Within r2SCAN on HSE06 geometries, N incorporated on the C sublattice neighboring a vacant C site in 4H-SiC (4H polytype, charge 0, spin 1/2, on the hexagonal site of C and the quasi-cubic site of C, about Cs symmetry, nucleus: C with 4 Si at 1.87 to 2.01 Å, 3.43 Å from the atom with the most spin, mean of 2 alike) (remark: in a test radical the isotropic part was over 25% off the all-electron value) is found to have a carbon-13 contact hyperfine coupling of 38.7 MHz and an anisotropic ¹³C HFC A_aniso (A∥ = A_iso + 2A_aniso) of 4.60 MHz.